{"compound": "InSb", "system": "point defect Mg_i", "method": "HSE06", "remark": "a lower state may be missing; this method missed its lab check", "maximum stable charge state, q_max [e]": 2, "lower limit of the stable charge states [e]": 0.00}